DFT results

crystal, symmetry, system, method, result
VAsF, "P3m1, #156", -, PBE+D3(BJ), average volume per atom 14.1 Å³ per atom
GaAl3O6, "Cm, #8", -, SevenNet-l3i5 (machine-learned potential), average volume per atom 10.0 Å³ per atom
Pd3Ag2CuSn2, "Pmm2, #25", -, WC, electronic density of states near the Fermi level (within about 0.2 eV) 0.384 states/eV per atom
Nb4BPTe2, P-3m1, -1.5% biaxial strain in the (0001) plane, PET-OMat-S (machine-learned potential), average volume per atom 18.1 Å³ per atom
GaBN2, "P-62m, #189", -, rev-vdW-DF2, theoretical smallest direct gap 2.395 eV
WMo3Se2Te6, "P-6m2, #187", -, rev-vdW-DF2, electron effective mass m* 0.56 m_e
Sc4AlGaN6, "C2/m, #12", (001) plane strained biaxially by +1.6%, PBEsol, hole conductivity effective mass (directional harmonic mean) 0.433 m_e; energy difference ΔE with respect to the unstrained lattice 8.168 meV atom⁻¹; average in-plane stress (σxx + σyy)/2 (tensile > 0) 7.611 GPa
Pb3Si7, "R3m, #160", -, r2SCAN, enthalpy of formation 0.35 eV per atom